Calculated properties

Crystal; Functional; Remark; Transition-state Ni–Cl bond length for the bond being broken [Å]; Al-Cl separation at the saddle point for the nascent bond [Å]; Imaginary frequency of the transition state (magnitude, rigid slab) [cm⁻¹]; Bader charge on the adsorbate in the transition state (net) [e]; Change in forward activation energy on including zero-point energy [eV]
elementary step AlI3* + NiCl2* → AlClI3* + NiCl* on Al-terminated NiAl(100); rev-vdW-DF2; "close to its periodic image, so may depend on the cell's size; further bonds break past the saddle"; 3.05; 2.24; 62; -3.83; 0.00